Calculated properties

substitutional Zn on the Si site 0.5 Å below the Si/Ti-terminated C54-TiSi2(131) surface, cell edges a₀ < b₀ < c₀ by rev-vdW-DF2 => height h of Zn above the top atoms of the bare surface -0.38 Å, Zn displacement from the ideal lattice site 0.21 Å, nearest Zn–Si separation 2.52 Å, nearest Zn–Ti separation 2.68 Å, net Bader charge of Zn -0.10 e, maximum host-atom displacement 0.17 Å
Zn in place of one Ru atom 4.2 Å below the Al/Ru-terminated RuAl(110) surface by rev-vdW-DF2 => height h of Zn above the top atoms of the bare surface -4.18 Å, Zn displacement from the ideal lattice site 0.04 Å, nearest Zn–Al separation 2.67 Å, nearest Zn–Ru separation 2.88 Å, net Bader charge of Zn -0.40 e, maximum host-atom displacement 0.13 Å